DFT results

r2SCAN meta-GGA predicts that an O atom (bonded to 1 Ga and 2 Zn; 3.01 Å from the defect) at interstitial H (charge -1; as H on metal; nearest metals Ga at 1.6 Å, Zn at 2.0 Å, Ga at 3.1 Å, Zn at 3.1 Å and Zn at 3.2 Å) in amorphous Ga-Zn oxide (Ga:Zn = 5:1) (remark: such values missed their lab check; a learned potential made the glass; usually not the lowest form at this charge; includes a lasting rearrangement of the glass) has a ¹⁷O quadrupole coupling constant (C_Q) of 4.86 MHz and an EFG asymmetry parameter η of 0.58.
r²SCAN+rVV10 gives a C atom (bonded to 3 H and Si; one of 3 alike) of intact adsorbed SiMe3(OH) on amorphous HfO2 with 6.7 OH per nm² (coverage 0.84 per nm²) (remark: one small patch, and a learned potential made the glass) a d_C-H of 1.09 angstrom, a d_C-Si of 1.87 angstrom and a vertical distance above the highest heavy atom of the adsorbate-free surface of -0.8 angstrom.
r²SCAN+rVV10 gives Zn_3 on W(110)-(2×1)-O (0.5 ML, threefold hollow sites) (most favorable lying-down configuration) a shortest Zn-Zn distance in the cluster of 2.57 angstrom, a min. distance to a surface oxygen atom of 2.64 angstrom, a net Bader charge of the cluster of 0.36 e, a Σm_Hirshfeld over the cluster atoms (spin only) of 0.0 Bohr magnetons and an adhesion energy from a single-point free-cluster reference at the supported geometry (positive if bound) of 4.08 eV.
PBE0-D3(BJ)/SMD//B3LYP-D4 gives the reaction producing Sc(OH)2(NH2)(H2O) plus ScFCl2(H2O) from Sc(OH)2(NHScCl2(H2O))(H2O) and HF in aqueous medium (purely implicit solvation in pure water, undissociated molecules at 1 M) (remark: checked against only a few measurements; the continuum hydrates HF too weakly) a free energy of reaction ΔG$_{r}$ (T = 25 °C) of -94.6 kJ mol⁻¹.
HSE06-D3(BJ)//r²SCAN+rVV10 with a ωB97M-V cluster correction gives the etch step (*Ge)GeH2F → *GeH + GeHF(g) (GeHF leaving) on H-terminated Ge(111) (one H per surface Ge atom) (1.25 nm² slab model) (remark: r2SCAN+rVV10 missed its lab check on barriers) a reaction barrier of 1.78 eV and a largest forward energy span between any two states of the reaction profile, including desorption of 1.78 eV.
HSE06 hybrid DFT gives the V$_\text{As}$–Ga$_\text{As}$ center in cubic gallium arsenide (lowest-energy configuration for each charge state) an acceptor ionization energy (0/-) of 0.54 eV, a ∂(ε(0/-1) − E$_{VBM}$)/∂P of 13 meV/GPa and a pressure coefficient of E$_{C}$ − ε(0/-1) of 104 meV/GPa.
RPBE ΔSCF on r²SCAN+rVV10 geometries gives an O atom (bonded to C, and to Ta of the surface; O-C 1.20 Å, O-surface Ta 2.28 Å; one of 2 alike) of intact adsorbed W(CO)6 on distorted cubic TaN(100) without adsorbates (θ = 0.65 nm⁻²) (remark: its lab check passed, but had no case like this; the thin slab distorts; the surface is metastable, as it has a lower form; a lower magnetic state wasn't used; the slab is probably too thin, so it may be 0.4 eV off) an O 1s BE (vs. E$_{F}$, one-point calibration to experiment) of 532.69 eV.
rev-vdW-DF2 predicts that atomic H adsorbed on Si-terminated Mo3Si(110) precovered with 8.9 Cl per nm² (1.35 nm² cell) has a shortest H-Mo distance (adsorbate H, surface Mo) of 1.89 angstrom.
r2SCAN meta-GGA predicts that barium zirconate (BaZrO$_{3}$) in Pm$\bar{3}$m (cubic perovskite, uniaxial tension along [100], lateral stresses relaxed) (remark: past the first instability in r2SCAN) has a transverse strain ε$_{⊥}$ orthogonal to [010] and the load under an applied tensile strain of 5% of -1.0 %, a transverse strain ε$_{⊥}$ orthogonal to [010] and the load under an applied tensile strain of 7.5% of -1.4 %, a transverse strain ε$_{⊥}$ orthogonal to [010] and the load under an applied tensile strain of 10% of -1.8 %, a transverse strain ε$_{⊥}$ orthogonal to [010] and the load under an applied tensile strain of 12.5% of -2.1 %, a transverse strain ε$_{⊥}$ orthogonal to [010] and the load under an applied tensile strain of 15% of -2.4 % and a transverse strain ε$_{⊥}$ orthogonal to [010] and the load under an applied tensile strain of 17.5% of -2.7 %.
GGA-PBEsol gives diffusion of the pair of substitutional Fe and a vacancy on Ti sites along the Σ3 (112)[1-10] symmetric tilt grain boundary in rock-salt TiN (remark: not checked against measurements) a defect segregation energy, E$_{seg}$, from the TiN bulk to the boundary (negative for attraction) of -1.89 eV.
r²SCAN+rVV10 gives layered hexagonal phase of AlN containing magnesium at 16.7% and hafnium at 16.7% of the cation sites, constrained to stay flat (epitaxial constraint: wurtzite-phase (0001), biaxial strain +3%, single quasirandom configuration, Al$_{32}$Mg$_{8}$Hf$_{8}$N$_{48}$) an effective coordination number of Al of 4.1, a mean Al bond length of 1.921 angstrom, an effective coordination number of Mg of 4.5, a mean Mg bond length of 2.063 angstrom, an effective coordination number of Hf of 4.6 and a mean Hf bond length of 2.063 angstrom.
LDA + Kubo-Greenwood on PBEsol geometries predicts that Co lattice sites left vacant at random in dicobalt silicide (Co$_{2}$Si) in Pnma (defect site fraction 3.1/100 overall, 5% on Co sites, FM initial guess, static ions, mean over x, y and z, σ = σ_↑ + σ_↓) (remark: may be somewhat high, as the method gives the perfect crystal a resistivity too; spin mixing could raise it; unreliable and perhaps mostly an artifact, as the method gives even the perfect crystal a sizable resistivity; the host has few or slow carriers, so it may be off severalfold; functionals differ widely on it; any ferromagnetism of this host is weak, and may not be real) has a residual (zero-temperature) resistivity of 111 μΩ·cm and a specific residual resistivity of the defects ρ$_{0}$/c of 36 μΩ cm per % of sites.
r2SCAN meta-GGA predicts that an O atom (bonded to 3 Ga; 3.88 Å from the defect) at an O vacancy holding two H (charge +2; as one H on metal and a hydroxyl; the missing O was bonded to 3 Ga; nearest metals Ga at 1.7 Å, Ga at 2.1 Å, Ga at 2.9 Å, Ga at 3.3 Å and Ga at 3.4 Å) in amorphous Ga$_{2}$O$_{3}$ (a-Ga$_{2}$O$_{3}$) (remark: such values missed their lab check; a learned potential made the glass) has a ¹⁷O quadrupole coupling constant (C_Q) of 5.45 MHz and an EFG asymmetry parameter η of 0.54.
r²SCAN+rVV10 gives the reaction Hf(acac)* + F* + Hacac(g) → Hf(acac)2* + HF(g) at a top Hf atom (originally bonded to 6 F) on non-crystalline HfOF$_{2}$ (A = 1.39 nm² per surface cell) (remark: not checked against measurements; a state may be metastable; one site of one small amorphous model) an energy change on ligand uptake of -0.34 eV.
r2SCAN meta-GGA predicts that wurtzite-type ZnO containing 2.08 at.% substitutional selenium on an anion basis (mechanically free, Zn$_{48}$O$_{47}$Se cell, lowest of the unconstrained pathways found for reversing the polarization of 48 formula units) (remark: not checked against measurements) has a ferroelectric switching energy barrier of 57.7 meV per formula unit.
LAK with a full core hole on r²SCAN geometries predicts that an O atom (neighbours Ga at 1.84 Å (which has 4 O), In at 2.11 Å (6 O), In at 2.14 Å (5 O); 2.73 Å from the defect) at an O vacancy (charge 0; the missing O was bonded to 1 In and 2 Ga; nearest metals In at 1.7 Å, Ga at 1.8 Å, Ga at 2.6 Å, Ga at 3.1 Å and In at 3.8 Å) in amorphous mixed oxide of indium, gallium and zinc in the atomic proportions 3:2:1 (1 eV broadening, energies calibrated against the measured ZnO peak) (remark: such values missed their lab check; a learned potential made the glass) has an oxygen K-edge absorption peak energy (5th of 5 peaks) of 546.7 eV.
RPBE gives the fcc Rh(111) / about 10 Å of melt-quenched Ta2N / fcc Rh(111) junction (the lowest in energy of 3 small samples, listed from the bottom up, close-packed rows parallel, the two leads aligned) (remark: the same calculation in r2SCAN missed its lab check; a learned potential made the glass; the film has at least partly crystallized) a rigid work of separation at the weakest rigid cut of 2.72 J/m^2, a work of separation after relaxation at the weakest rigid cleavage plane of 2.47 J/m^2, a rigid W$_{sep}$ at the lower Rh/Ta$_{2}$N interface of 5.42 J/m^2 and a rigid W$_{sep}$ at the Ta$_{2}$N/upper Rh interface of 5.61 J/m^2.
LAK on r²SCAN geometries gives an O atom (bonded to 4 Zn; 3.71 Å from the defect) at an O vacancy with one H 4.6 Å away (charge -1; as H on metal; the missing O was bonded to 3 In and 1 Zn; the metals nearest to the vacant site are In at 1.7 Å, In at 2.3 Å, In at 2.5 Å, In at 2.5 Å and Zn at 3.5 Å) in a-InZnO (In:Zn = 1:1) (remark: such values missed their lab check; a learned potential made the glass; it may ionize in a larger cell; metals trap two of the electrons, and in HSE06 such forms are almost never as stable as charge +1; the sign means little, as η is near 1) a ¹⁷O quadrupole coupling constant (C_Q) of 2.18 MHz.
r2SCAN meta-GGA predicts that He trapped at a vacancy of Ru in RuO2 in P42/mnm (He next to 6 O, including the vacancy's formation, He taken from He gas, removed Ru referred to the pure element) (remark: not checked against measurements; run without spin, though r2SCAN would give the crystal moments) has an energy of solution ΔE$_{sol}$ (ZPE not included) of 4.44 eV and a heat of solution with zero-point correction of 4.52 eV.
HSE06-D3//r²SCAN+rVV10 predicts that SiMe3Cl adsorbed on hydroxylated monoclinic ZrO2(-111), with 2.3 terminal OH, 2.3 bridging OH and 2.3 H2O per nm² (coverage 0.75 per nm², reacted: split into SiC3H9 (on O) and Cl (on Zr), 1 Si-Cl bond opened) (remark: not checked against measurements; other products may be lower) has a reactive adsorption energy E$_{ads}$ vs. gas-phase adsorbate (more negative = stronger binding) of -1.70 eV.
r2SCAN meta-GGA gives Mo replacing Si at the (131) twin boundary in C54-phase TiSi$_{2}$ (on the Si site 3.2 Å from the boundary plane, 1 solute atom per 0.73 nm², a < b < c setting) (remark: not checked against measurements) a segregation energy E$_{seg}$ (zero: solute substituting in bulk TiSi$_{2}$, negative: bound) of -0.26 eV.
r²SCAN+rVV10 predicts that the reaction Se-Se + HCl → Se-Cl + H-Se of one molecule with one Se-Se bond in non-crystalline As$_{2}$Se$_{3}$ (one bond chosen as typical (2.33 Å), attacked Se coordinated by 1 Se and 1 As, leaving Se by 1 Se and 1 As, angle to the bond 108°) (remark: a learned potential made the glass) has a zero-point energy correction to the pre-reaction complex energy (relative to the free gas and the empty glass) of 0.04 eV.
rev-vdW-DF2 predicts that a single Ti adatom on 1.5%-biaxially-tensile-strained graphene (remark: the same calculation in r2SCAN+rVV10 missed its lab check on metal adatoms; a closer site of lower spin may have been missed) has an energy change on adsorbing an isolated atom on the surface (negative if bound) of -1.932 eV.
HISS + transition-state theory with r²SCAN prefactors predicts that an O vacancy in amorphous In-Hf oxide (In:Hf = 5:1) (mean over sites) (remark: a learned potential made the glass; not checked against measurements; leaves out hops that are too fast for the theory, which lowers the mean) has a lg(k/s⁻¹) of lowest-barrier vacancy hopping at 100 °C in charge state +2 of 4.1, a lg(k/s⁻¹) of lowest-barrier vacancy hopping at 250 °C in charge state +2 of 6.6 and a lg(k/s⁻¹) of lowest-barrier vacancy hopping at 400 °C in charge state +2 of 7.7.